DFT results

Crystal, Space group, Case, Method, Volume per atom [Å3/atom]
Pt₂LaSrP₂, "P3̄m1, No. 164", +2% biaxial strain parallel to (0001), GGA-PBEsol, 22
PbBa₂O₂S₂, "P2₁/m, No. 11", -, r²SCAN, 24
MgCePO, "R3̄m, No. 166", -, GGA-PBEsol, 18
PtPd₂Yb, "P4/mmm, No. 123", +0.8% biaxial strain parallel to (001), SCAN+rVV10, 16
Li₄NI, "P4/nmm, No. 129", -, PET-OMAD-S+D3(BJ) (machine-learned potential), 18
Ni₃Ti₂, "Cmcm, No. 63", "ε_[100] = +1%, uniaxial", r²SCAN, 13
BiBa₂Sb₃S₈, "Cm, No. 8", -, rev-vdW-DF2, 28
CuCo, "Pm3̄m, No. 221", -, optB86b-vdW, 11